Simulation summary

With DFT-r2SCAN, we obtain for Ti4TaN4 (I4/m) a mass density of 7.44 g/cc, a formation energy with respect to competing phases of 41 meV atom⁻¹, an E_coh of 6.78 eV atom⁻¹ and an electronic DOS g(E_F) of 0.40 per eV per atom.

With DFT-r2SCAN, we obtain for monoclinic LiCaLuMg3N4 (Pm) a mass density of 4.76 g/cc, a formation energy with respect to competing phases of 44 meV atom⁻¹ and an E_coh of 4.32 eV atom⁻¹.

Calculations on Cs2MgAuAs (Cmcm) with DFT-r2SCAN yield a mass density of 5.43 g/cc and a formation energy with respect to competing phases of 13 meV atom⁻¹.

With DFT-r2SCAN, we obtain for cubic ScNiPt6 (Fm-3m) a mass density of 17.55 g/cc, a formation energy with respect to competing phases of 62 meV atom⁻¹, an E_coh of 5.89 eV atom⁻¹ and an electronic DOS g(E_F) of 1.20 per eV per atom.

With DFT-r2SCAN, we obtain for trigonal Zr5In2C3H2 (P3m1) a mass density of 6.66 g/cc, a formation energy with respect to competing phases of 13 meV atom⁻¹, an E_coh of 5.89 eV atom⁻¹ and an electronic DOS g(E_F) of 0.25 per eV per atom.

With DFT-r2SCAN, we obtain for cubic Ba2ScPaO6 (Fm-3m) a mass density of 6.85 g/cc, a formation energy with respect to competing phases of 5 meV atom⁻¹ and an E_coh of 6.78 eV atom⁻¹.

Calculations on tetragonal Pd5AlI2 (I4/mmm) with DFT-r2SCAN yield a mass density of 7.94 g/cc, a formation energy with respect to competing phases of 4 meV atom⁻¹, an E_coh of 3.77 eV atom⁻¹ and an electronic DOS g(E_F) of 0.26 per eV per atom. As measured, it has a density of 8.405 g/cm³ (single crystal, X-ray density, X-ray diffraction).

Calculations on tetragonal ZnIn2SnSb4 (I-42m) with r²SCAN+rVV10 yield a mass density of 5.69 g/cc, a formation energy with respect to competing phases of 5 meV atom⁻¹ and an E_coh of 2.84 eV atom⁻¹.

Calculations on tetragonal BiAlSnO6 (P42nm) with r²SCAN+rVV10 yield a mass density of 7.30 g/cc, a formation energy with respect to competing phases of 41 meV atom⁻¹ and an E_coh of 4.93 eV atom⁻¹.

Calculations on CaCeAlO4 (I4mm) with r²SCAN+U yield a mass density of 5.41 g/cc and a formation energy with respect to competing phases of 20 meV atom⁻¹.

Calculations on tetragonal SrWO4 (I41/amd) with r²SCAN+rVV10 yield a mass density of 5.58 g/cc, a formation energy with respect to competing phases of 67 meV atom⁻¹ and an E_coh of 6.48 eV atom⁻¹. As measured, SrWO4 (scheelite, I41/a) has a density of 6.35 g/cm³ (calculated from X-ray cell).

With DFT-r2SCAN, we obtain for rhombohedral Zn8Co15ScS32 (R-3m) a mass density of 4.59 g/cc and an E_coh of 3.94 eV atom⁻¹.